DFT results

formula	system	theory	remark	result
a single Ru adatom on W(110) with Ti in a quarter of its top layer	-	RPBE	the same calculation in r2SCAN+rVV10 missed its lab check on metal adatoms; the added element's arrangement is assumed	energy change on adsorbing an isolated atom on the surface (negative if bound) -6.306 eV
amorphous Ga-Zn mixed oxide with a molar Ga-to-Zn ratio of 5:1	Ga atom (bonded to 4 O at 1.77 to 1.87 Å), no defects, quench #1	HSE06 on r²SCAN geometries	such values missed their lab check; a learned potential made the glass	⁷¹Ga quadrupolar coupling constant C_Q -19.0 MHz
polar orthorhombic (Pca21) Hf0.5Zr0.5O2 with Al on 6.25% of the cation sites, compensating vacancies on 1.56% of the O sites and uncompensated vacancies on 3.12% of the O sites	stress-free, one quasi-random Hf15Zr15Al2O61 cell	r²SCAN+rVV10	not checked against measurements	a 5.218 Å; lattice parameter b 5.010 Å; c 5.033 Å
a-HfO₂ with a surface OH coverage of 6.7 per nm²	reaction Hf(NMe2)4 → HfC8H24N4(H)* (in which the surface's O-H bond parts, with what it took from the surface in brackets; Hf(NMe2)4 = tetrakis(dimethylamido)hafnium) at a full inhibitor layer of hexamethyldisilazane (bound by SiMe3(NHSiMe3) + H* → SiC3H9* + SiC3H11N; 2.5 per nm²), less one molecule per cell,, surface cell area 1.19 nm²	rev-vdW-DF2//r²SCAN+rVV10	not checked against measurements; one patch of a glass that a learned potential made	apparent barrier (transition state vs. separated reactants) -0.65 eV; activation barrier relative to the adsorbed state 0.26 eV; change in transition-state energy on inhibition, inhibited minus uninhibited, most favourable site on each surface 1.23 eV
aqueous half-reaction [SnF4(H2O)2] + 2 e⁻ ⇌ [SnF4]²⁻ + 2 H2O	-	ωB97M-V/SMD//B3LYP-D4 with 12 explicit outer waters	the method's mean absolute error on like measurements is 0.19 V	standard electrode potential vs SHE -0.14 V
bilayer of α-In2Se3-type Ga2S3 (fourfold side down) on α-In2Se3-type Ga2S3 (fourfold side up) in AcBbA BaAcB stacking	anion positions in capital letters, lowest atomic plane first	LDA	not checked against measurements	interlayer spacing d (between the facing atomic planes) 3.067 Å; interlayer shear frequency ω_S in the rigid-layer model 15.2 1/cm; wavenumber of the rigid-layer breathing mode 28.7 1/cm
clean Si(001)-(2×1) whose top two atomic layers are Ge	reaction SiH4(g) → SiH3* + H* (dissociative adsorption) at the two atoms of one dimer (bare Ge and bare Ge), 2.36 nm² supercell	r²SCAN+rVV10	this method missed its lab check on barriers	E_a from the adsorbed state 0.62 eV; apparent activation energy (TS relative to the separated reactants) 0.28 eV; reverse barrier 1.81 eV; overall energy barrier (largest rise from any state to a later one) 0.62 eV
α-cristobalite SiO₂(101) with 4.9 Q3 silanols (single Si-OH) per nm²	reaction O-SiMe2(NMe2)* + NH2 → O-SiMe(NMe2)(CH2)* + NH3 (hydrogen abstraction by a radical; following O-H* + SiMe2(NMe2)2 → O-SiMe2(NMe2)* + HNMe2; the grafted Si is bonded to one O of the surface), 1.63 nm² supercell	transition-state theory on ωB97M-V//r²SCAN+rVV10 with a CCSD(T) cluster correction	not checked against measurements; depends on whether the radical takes a hydrogen bond	lg(r/s⁻¹) per free surface site, gas → TS, 1 Torr, 100 °C -2.0; lg(r/s⁻¹) per free surface site, gas → TS, 1 Torr, 200 °C -0.9; lg(r/s⁻¹) per free surface site, gas → TS, 1 Torr, 300 °C -0.1; lg(r/s⁻¹) per free surface site, gas → TS, 1 Torr, 400 °C 0.5; log10 of the rate constant in s⁻¹ from the adsorbed state at 100 °C 4.9; log10 of the rate constant in s⁻¹ from the adsorbed state at 200 °C 6.4